First-principles data

* gas-phase DI process e⁻ + GaCl(NH2) → 2e⁻ + GaCl⁺ + NH2: r2SCAN-D4//ωB97X-D3(BJ) (remark: not checked against measurements) thermodynamic energy threshold E_thr at 0 K 11.24 eV
* electron-induced loss of a singly charged hydrogen cation from gas-phase W(O)H leaving neutral WO and 2 free electrons: PBE0-D3(BJ)//ωB97X-D3(BJ) (remark: not checked against measurements; a ground state's spin is unsure) thermodynamic energy threshold E_thr at 0 K 16.50 eV
* electron-induced loss of a singly charged oxygen cation from gas-phase RhOCl2 leaving neutral RhCl2 and 2 free electrons: B2GP-PLYP-D3(BJ)//ωB97X-D3(BJ) (remark: not checked against measurements) thermodynamic energy threshold E_thr at 0 K 17.68 eV
* gas-phase ion-pair formation e⁻ + Sb(vinyl)Cl2 → Sb(vinyl)Cl⁺ + Cl⁻ + e⁻: CCSD(T)//ωB97X-D3(BJ) (remark: not checked against measurements) thermodynamic energy threshold E_thr at 0 K 7.60 eV
* BI(g) + e⁻ → B⁻(g) + I(g): B2GP-PLYP-D3(BJ)//ωB97X-D3(BJ) (remark: not checked against measurements) thermodynamic energy threshold E_thr at 0 K 3.09 eV
* gas-phase dissociative ionization e⁻ + CH2OMe → HCHO + CH3⁺ + 2 e⁻, parent molecule: methoxymethyl radical: ωB97M-V//ωB97X-D3(BJ) (remark: not checked against measurements) thermodynamic energy threshold E_thr at 0 K 10.12 eV
* the gas-phase dissociative ionization e⁻ + Zr(OiPr)4 → Zr(OiPr)3 + OiPr⁺ (rearranged) + 2 e⁻: ωB97M-V//ωB97X-D3(BJ) (remark: not checked against measurements) thermodynamic energy threshold E_thr at 0 K 10.51 eV
* the gas-phase dissociative electron attachment e⁻ + HiPr-amd → (CH3)2CHNC(CH3)NH⁻ + iPr, parent molecule: N,N'-diisopropylacetamidine: B2GP-PLYP-D3(BJ)//ωB97X-D3(BJ) (remark: not checked against measurements) thermodynamic energy threshold E_thr at 0 K 1.37 eV
* ionizing electron–B(CF3) collision yielding CF3⁺ + B + 2e in the gas phase: B2GP-PLYP-D3(BJ)//ωB97X-D3(BJ) (remark: not checked against measurements) thermodynamic energy threshold E_thr at 0 K 12.29 eV
* gas-phase reaction e + ReH → H⁺ + Re + 2e: CCSD(T)//ωB97X-D3(BJ) (remark: not checked against measurements) thermodynamic energy threshold E_thr at 0 K 15.62 eV
* gas-phase dissociative ionization e⁻ + Mo(iPrCp)2H → Mo(iPrCp)2 + H⁺ + 2 e⁻: B2GP-PLYP-D3(BJ)//ωB97X-D3(BJ) (remark: not checked against measurements) thermodynamic energy threshold E_thr at 0 K 16.28 eV
* the gas-phase dissociative ionization e⁻ + ZrCpBr → ZrBr + Cp⁺ + 2 e⁻: B2GP-PLYP-D3(BJ)//ωB97X-D3(BJ) (remark: not checked against measurements; a ground state's spin is unsure) thermodynamic energy threshold E_thr at 0 K 13.40 eV
* gas-phase DI process e⁻ + RhH(PF3)3 → 2e⁻ + RhH(PF3)2⁺ + PF3: B2GP-PLYP-D3(BJ)//ωB97X-D3(BJ) (remark: not checked against measurements) thermodynamic energy threshold E_thr at 0 K 10.06 eV
* reaction MoF5(g) + e⁻ → MoF4⁺(g) + F(g) + 2e⁻: B2GP-PLYP-D3(BJ)//ωB97X-D3(BJ) (remark: not checked against measurements) thermodynamic energy threshold E_thr at 0 K 13.47 eV
* gas-phase dissociative electron attachment e⁻ + ZrF(NMe2)2 → Zr(NMe2)2 + F⁻: r2SCAN-D4//ωB97X-D3(BJ) (remark: not checked against measurements; a ground state's spin is unsure) thermodynamic energy threshold E_thr at 0 K 3.66 eV
* gas-phase DEA channel Ag(C2H4) + e⁻ → Ag⁻ + C2H4: CCSD(T)//ωB97X-D3(BJ) (remark: not checked against measurements) thermodynamic energy threshold E_thr at 0 K -1.19 eV
* gas-phase dissociative electron attachment e⁻ + Ti(OiPr)4 → Ti(OiPr)3 + OiPr⁻: B2GP-PLYP-D3(BJ)//ωB97X-D3(BJ) (remark: not checked against measurements) thermodynamic energy threshold E_thr at 0 K 2.58 eV
* gas-phase dissociative ionization e⁻ + MoCl3(NCMe)2 → MoCl3(NCMe) + MeCN⁺ + 2 e⁻, NCMe: acetonitrile: PBE0-D3(BJ)//ωB97X-D3(BJ) (remark: not checked against measurements) thermodynamic energy threshold E_thr at 0 K 12.88 eV
* gas-phase dissociative ionization e⁻ + Mo(iPrCp)H → Mo(iPrCp) + H⁺ + 2 e⁻: r2SCAN-D4//ωB97X-D3(BJ) (remark: not checked against measurements; a ground state's spin is unsure) thermodynamic energy threshold E_thr at 0 K 16.64 eV
* the gas-phase ion-pair formation e⁻ + GaCl2(NH2) → GaCl(NH2)⁺ + Cl⁻ + e⁻: ωB97M-V//ωB97X-D3(BJ) (remark: not checked against measurements) thermodynamic energy threshold E_thr at 0 K 8.18 eV
* reaction (CH2SiH3)2(g) + e⁻ → SiH3CHCH2SiH3⁺(g) + H(g) + 2e⁻, parent molecule: 1,4-disilabutane: ωB97M-V//ωB97X-D3(BJ) (remark: not checked against measurements) thermodynamic energy threshold E_thr at 0 K 10.93 eV
* reaction ClF5(g) + e⁻ → ClF4⁺(g) + F(g) + 2e⁻: PBE0-D3(BJ)//ωB97X-D3(BJ) (remark: not checked against measurements) thermodynamic energy threshold E_thr at 0 K 12.77 eV
* F⁻ + Pb channel in DEA to gaseous PbF: CCSD(T)//ωB97X-D3(BJ) (remark: not checked against measurements; an atom's spin-orbit lowering may be too small) thermodynamic energy threshold E_thr at 0 K 0.77 eV
* gas-phase dissociative ionization e⁻ + SiCl3(OiPr) → SiCl2(OiPr)⁺ + Cl + 2 e⁻: ωB97M-V//ωB97X-D3(BJ) (remark: not checked against measurements) thermodynamic energy threshold E_thr at 0 K 11.84 eV
* the gas-phase dissociative ionization e⁻ + TaCl2(OH) → TaCl2⁺ + OH + 2 e⁻: PBE0-D3(BJ)//ωB97X-D3(BJ) (remark: not checked against measurements; a ground state's spin is unsure) thermodynamic energy threshold E_thr at 0 K 13.01 eV
* the gas-phase ion-pair formation e⁻ + TaMeCl → TaCl⁺ + CH3⁻ + e⁻: r2SCAN-D4//ωB97X-D3(BJ) (remark: not checked against measurements; a ground state's spin is unsure) thermodynamic energy threshold E_thr at 0 K 10.49 eV
* gas-phase DI process e⁻ + RuBr2(CO)4 → 2e⁻ + RuBr2(CO)3⁺ + CO: ωB97M-V//ωB97X-D3(BJ) (remark: not checked against measurements) thermodynamic energy threshold E_thr at 0 K 10.09 eV
* gas-phase dissociative electron attachment e⁻ + HfCp(OH) → HfCp⁻ + OH: ωB97M-V//ωB97X-D3(BJ) (remark: not checked against measurements; spin-contaminated) thermodynamic energy threshold E_thr at 0 K 5.52 eV
* the gas-phase dissociative ionization e⁻ + AsH(iPr) → As(iPr) + H⁺ + 2 e⁻: PBE0-D3(BJ)//ωB97X-D3(BJ) (remark: not checked against measurements) thermodynamic energy threshold E_thr at 0 K 16.49 eV
* the gas-phase dissociative electron attachment e⁻ + Ca(OH) → Ca + OH⁻: PBE0-D3(BJ)//ωB97X-D3(BJ) (remark: not checked against measurements) thermodynamic energy threshold E_thr at 0 K 2.51 eV
* the gas-phase dissociative ionization e⁻ + InHMe2 → InHMe⁺ + CH3 + 2 e⁻: B2GP-PLYP-D3(BJ)//ωB97X-D3(BJ) (remark: not checked against measurements) thermodynamic energy threshold E_thr at 0 K 8.85 eV
* electron-impact fragmentation of NbFCl2 gas into the cation NbCl2⁺ and the atomic anion F⁻: PBE0-D3(BJ)//ωB97X-D3(BJ) (remark: not checked against measurements) thermodynamic energy threshold E_thr at 0 K 10.55 eV